Computed values

formula, case, functional, remark, binding energy (positive if bound) relative to a free SH radical (Fermi level at the VBM of amorphous InGaZnO4) [eV]
single oxygen vacancy with an added SH unit near the amorphous Al₂O₃/amorphous InGaZnO₄ heterointerface, 0.6 Å into the amorphous Al2O3 from interface 1, HSE06, one site in one model; a lower structure may be missing; the passivant doesn't stay bonded at the defect; includes a wider rearrangement of the stack; an unsure charge correction; not checked against measurements, 3.01